Within DFT-r2SCAN, the Y-Ni-In compound YNi4In in P63mc, no. 186 is found to have a volume of 14.3 Å³/atom.